crystal & symmetry & method & product of shear modulus and interatomic spacing divided by the surface energy in the random phase approximation \\
\hline
Hf2Au & I4/mmm & derived from r²SCAN, and from the RPA on the lowest face (on RPBE's orbitals, with r²SCAN's relaxation) & 9.5 \\